{"compound": "Li2MnCoAs2", "space_group": "P-4m2, no. 115", "system": "(001) facet, film 18.7 angstroms in thickness", "method": "GGA-PBE", "remark": "doubtful", "work function Φ [eV]": 2.94}
{"compound": "Ni2GeO4", "space_group": "Fd-3m", "experiment": "a = 8.216 Å (spinel)", "method": "GGA-PBEsol", "length of lattice vector a [Å]": 8.199}
{"compound": "PtNi2Si3", "space_group": "P-4m2, no. 115", "method": "r²SCAN", "density of states within about 0.4 eV of the Fermi energy [states/eV per atom]": 0.418}
{"compound": "Ni3Sn2Sb2", "space_group": "C2/m, no. 12", "system": "(001) facet, film 10.4 angstroms in thickness", "method": "MACE-MPA-0 (machine-learned potential)", "specific surface energy [J m-2]": 0.61}
{"compound": "MgZn2O3", "space_group": "Imm2, no. 44", "system": "neutral point defect Zn_{Mg}, +1% biaxial strain in the (100) plane (cubic {110}), 30-atom supercell", "method": "GGA-PBEsol", "mean radial displacement of the defect's first coordination shell (positive outward) [Å]": 0.008, "largest displacement of a host atom [Å]": 0.015}
{"compound": "Al2AsSb", "space_group": "P3m1", "method": "r²SCAN", "length of lattice vector a [Å]": 4.180, "c-axis lattice parameter [Å]": 6.903, "ρ [g/cm3]": 3.985, "average nearest-neighbor distance [Å]": 2.522, "shortest interatomic distance d_min [Å]": 2.473}
{"compound": "Tl3Ga3Se5Te", "space_group": "Cm, no. 8", "method": "r²SCAN+D3(BJ)", "mean separation ⟨d⟩ between gallium and its 4 closest neighbors [Å]": 2.518}
{"compound": "TaW6", "space_group": "C2/m, no. 12", "method": "SevenNet-0 (machine-learned potential)", "heat of formation [eV atom⁻¹]": -0.12}
{"compound": "AlBNAs", "space_group": "Cm, no. 8", "system": "(010) facet, film 6.6 angstroms in thickness", "method": "r²SCAN", "remark": "doubtful: it includes the strain energy of another functional's geometry", "specific surface energy [J m-2]": 0.81}
{"compound": "ilmenite-type CdSnO3", "method": "MS2", "m_e* [m_e]": 0.18}
{"compound": "Cd8Zn4Se5S3Te4", "space_group": "P1, no. 1", "method": "GGA-PBE", "computed largest energy gap near the Fermi level [eV]": 0.738, "computed HOMO-LUMO energy gap ΔE_HL [eV]": 0.738}
{"compound": "PdNi", "space_group": "P-6m2, no. 187", "system": "(11-20) facet, film 4.1 angstroms in thickness", "method": "GGA-PBE", "specific surface energy [J m-2]": 1.68}